Computed values

When KCdI3 (Pm-3m) (at 4 GPa) is calculated with WC, the N(E) within ~0.2 eV of E_F is 0.267 states/eV per atom.
We ran PW91 on rutile-type cobalt(II) fluoride (remark: without LO-TO splitting) and found that its maximum zone-center phonon frequency (no LO-TO splitting) is 465 cm^-1.
We ran DFT-PBEsol on rhombohedral SnCd2GeO6 (R3, rhombohedral) and found that its formation energy per atom is -1.48 eV/atom.
We ran PET-OMAD-S (machine-learned potential) on orthorhombic Cu3CTe (Pmmm, orthorhombic) and found that its G_VRH is 28.44 GPa and its Young's modulus E in the Hill approximation is 77.99 GPa.
We ran Stillinger-Weber (force field) on trigonal ZnHgSTe (P3m1, trigonal) and found that its bulk modulus B is 75 GPa.
We ran DFT (LDA) on rhombohedral Ga2CaGeO6 (R-3, rhombohedral) (external pressure of 3 GPa) and found that its calculated E_gap is 3.77 eV.
When trigonal Rb3As5O9 (P31m, trigonal) is calculated with DFT-PBEsol, the minimum optical phonon frequency ω_min at the Γ point (imaginary modes negative) is -37.95 cm^-1, the average high-frequency dielectric constant is 3.125, the isotropically averaged refractive index n(λ → ∞) is 1.768 and the n_e − n_o is -0.202.
We ran MACE-MPA-0 (machine-learned potential) on monoclinic Sn4Pd3Au (C2/m, monoclinic) and found that its G_VRH is 23.03 GPa and its Young's modulus E in the Hill approximation is 63.46 GPa.
When trigonal Zn2SeTe (P3m1, trigonal) is calculated with DFT-r2SCAN, the average electron effective mass is 0.13 mₑ.
When monoclinic Nb3Ta2N5 (Cm, monoclinic) is calculated with PET-MAD-S 1.6 (machine-learned potential), the V/N is 10.8 Å3/atom.
When tetragonal Ge5SiN8 (I-4, tetragonal) ((001) biaxial strain, ε_∥ = +3%, ε_⊥ = 0) is calculated with LAK, the calculated lowest direct bandgap is 2.207 eV.
When hexagonal MoP (molybdenum phosphide) (P-6m2, hexagonal) is calculated with vdW-DF-cx, the N(E) within ~0.2 eV of E_F is 0.388 states/eV per atom and the average Fermi velocity is 6.233 10⁵ m/s.